Computed values

- CH2NH adsorbed on the Al/Ru termination of RuAl(110): r²SCAN+rVV10//rev-vdW-DF2 (remark: the same calculation in rev-vdW-DF2 missed its lab check on binding energies; the slab's lower magnetic state isn't used) harmonic Gibbs free energy of adsorption at 10 Pa and 200 °C -0.88 eV, harmonic Gibbs free energy of adsorption at 10 Pa and 300 °C -0.61 eV, harmonic Gibbs free energy of adsorption at 10 Pa and 400 °C -0.34 eV
- anatase titanium dioxide, vanadium dopant on a Ti site, net spin 1 μB at charge +2 and 0 μB at charge +1: HSE06 hybrid DFT (remark: the same atoms are lower as another defect; such energies were too low in their lab check) vertical optical emission energy, conduction band to defect, charge +2 before capture 1.54 eV
- monoclinic hafnia, Mg dopant on a Hf site neighboring a W dopant on a Hf site, charge -2, spin 1, about C1 symmetry, nucleus: Hf with 7 O at 2.06 to 2.25 Å, 3.41 Å from the atom with the most spin: PBEsol on HSE06 geometries site spin magnetisation (Voronoi-cell integration) 0.009 electrons
- β-Si3N4(0001) with 6.0 OH and 6.0 NH per nm², after adsorbing 5.3 HF per nm², 1.50 nm² cell: r²SCAN+rVV10 (remark: a rebuilt layer, which a real surface needn't reach; from a provisional projection; the starting surface has a lower form) mean ICOHP in the unmodified structure for the back bonds to Si that remain intact when surface N binds 1 added H and is lifted -8.42 eV, post-modification average ICOHP of the intact back-bonds to Si from a raised surface N coordinated to 1 added H -9.01 eV
- cubic yttria, Ca dopant on an Y site neighboring a Ge dopant on an Y site, charge +2, spin 1, on the Y site with 6 O at a mean 2.28 Å and the Y site with 6 O at a mean 2.28 Å, about C1 symmetry, nucleus: O with 3 Y at 2.25 to 2.35 Å, 4.65 Å from the atom with the most spin: DD-PBE0 on HSE06 geometries isotropic hyperfine parameter a for ¹⁷O -21.7 MHz, electron–nuclear dipolar coupling constant T for ¹⁷O (A∥ = A_iso + 2T) -62.2 MHz, oxygen-17 quadrupole coupling constant (QCC) -15.1 MHz, site spin magnetisation (Voronoi-cell integration) 0.846 electrons
- Sn–O bond cleavage in Sn(OH)2F-OSn(OH)3 (a cluster model of SnO2) by HCl in aqueous solution, 3 further explicit waters, etchant at 1 mol/L, its parts already together, a path on which the metal first binds the new group: r²SCAN-D4/SMD//B3LYP-D4 (remark: this method missed its lab check; the metal has fewer neighbors than in many solids, so may react far more easily than its film; the metal may hold too few waters; ωB97M-V's barriers on metals are below measured ones; forms with a further bridge, which can be much lower, were left out) Gibbs energy of activation at 25 °C taken as the largest increase from the reactants or any preceding minimum 48.4 kJ mol⁻¹, base-10 logarithm of the per-bond Eyring rate in s⁻¹ at 25 °C and a pre-associated etchant concentration of 1 mol L⁻¹ 4.3
- Nb3Al (triniobium aluminide) [Pm-3n, No. 223]: RPBE on rescaled r²SCAN geometries (remark: not checked against measurements) bulk ballistic G/A along [1-21] (T = 300 K) 0.999 ×10¹⁵ S/m²
- amorphous In-Zn oxide (In:Zn = 1:2), Zn atom (bonded to 4 O; 3.87 Å from the defect) at an O vacancy holding two H (charge +2; as one H on metal and a hydroxyl; the missing O was bonded to 1 In and 3 Zn; nearest metals Zn at 1.7 Å, In at 1.9 Å, Zn at 2.2 Å, Zn at 2.7 Å and In at 3.3 Å): r2SCAN meta-GGA (remark: not checked against measurements; a learned potential made the glass; without the cell's charged background, about 0.2 eV higher per unit of positive charge; with the core hole its sign may differ) initial-state ΔBE(Zn 1s) vs. the Zn mean in the defect-free film -0.20 eV, change in the atom's initial-state Zn 1s binding energy on introducing the defect 0.08 eV
- amorphous 5:1:6 indium-gallium-zinc oxide, O atom (bonded to 1 In and 2 Ga; 3.66 Å from the defect) at interstitial H (charge +1; as a hydroxyl; nearest metals Zn at 2.4 Å, Zn at 2.4 Å, In at 2.6 Å, Ga at 2.7 Å and In at 2.9 Å): r2SCAN meta-GGA (remark: such values missed their lab check; a learned potential made the glass) ¹⁷O quadrupole coupling constant (C_Q) 5.50 MHz, asymmetry parameter of the nuclear quadrupole interaction 0.26
- α-cristobalite SiO2(101) surface with 4.9 single silanol groups per nm², band of the O-H stretch of hydrogen-bonded OH bonded to Si (the lower in wavenumber of 2 such; one mode per cell) at the reacting site after the step O-H* + SiMe3(OEt) → O-SiMe2(OEt)* + CH4, 1.6 nm² cell: r²SCAN+rVV10 (remark: the product may have lower forms) mean bond length ⟨r⟩ of the stretching bonds 0.979 Å, bond-projected interatomic force constant in Cartesian coordinates 41.0 eV/Å², d(H···O) 1.83 Å
- the gas-phase ion-pair formation e⁻ + Mg(NHMe)(NEtMe) → Mg(NHMe)⁻ + NEtMe⁺ (rearranged) + e⁻: PBE0-D3(BJ)//ωB97X-D3(BJ) (remark: not checked against measurements) Eth (thermochemical, 0 K) 6.98 eV
- AlN:Sb (P63mc, [Sb] = 1.3×10²¹ cm⁻³, 2.78% of N sites), periodic array of neutral dopants, at the undoped r2SCAN lattice, no spin-orbit coupling: HSE06 on r²SCAN geometries (remark: not checked against measurements) theoretical mean energy of the lowest Sb p level in the gap (above the valence band edge) 1.68 eV, theoretical bottom of the lowest Sb p level in the gap (above the valence band edge) 1.58 eV, theoretical top of the lowest Sb p level in the gap (above the valence band edge) 1.78 eV, filling of the lowest Sb p level in the gap 100 %, share on Sb of the lowest Sb p level in the gap 52 %
- dissociation of adsorbed SiH2Cl2 into adsorbed SiHCl2 and H on the Cl-covered, Si-terminated TaSi2(10-12) surface (9.2 Cl nm⁻²), 1.53 nm² cell: harmonic transition-state theory on optB88-vdW//rev-vdW-DF2 (remark: the same calculation in rev-vdW-DF2 missed its lab check on clean surfaces' barriers; the surface itself rearranges; the layer rearranges into a lower form than its reference; it may split as it lands; the layer has a lower arrangement that the search missed; the barrier may be too high, as the path starts above the reactants' lowest state; counts from the reactant's rearranged layer; the top may be too high, as its layer is in a higher form than the reactant's; may include a further rebuilding of the surface; the layer is metastable) 200 °C forward rate constant, log10(k/s⁻¹) -14.4, 300 °C forward rate constant, log10(k/s⁻¹) -9.8, 400 °C forward rate constant, log10(k/s⁻¹) -6.6
- amorphous hydrogenated silicon carbonitride (a-SiCN:H) containing 21 at.% hydrogen (Si46N32C26H28 model), one Kr atom, at one cell's bottleneck, in a ring of 10 Si, 7 C and 3 N atoms, centred 1.73 Å from the nearest atom of the undisturbed glass, closest contact Kr to H 2.34 Å: rev-vdW-DF2 on r²SCAN+rVV10 geometries (remark: not checked against measurements; the glass is a bond-switching model; counted from a lower form of the glass) activation energy for diffusion, from the most stable site to the top of the easiest path through the glass 1.42 eV
- the reaction BH3* → BH2* + H* on Rh(111) precovered with 1.3 hfac per nm², 1.57 nm² cell, hfac: hexafluoroacetylacetonate: harmonic transition-state theory on RPBE//rev-vdW-DF2 (remark: any barrier to entering the layer is left out) base-10 logarithm of the reaction probability per incident gas molecule at 300 °C, if not blocked by the layer 0.0
- phosphorus-substituted Al0.67Sc0.33N in the wurtzite structure at an anion-site concentration of 4.17%, stress-free, one quasi-random Al32Sc16P2N46 cell: r²SCAN+rVV10 mean Bader charge on Al atoms 2.48 e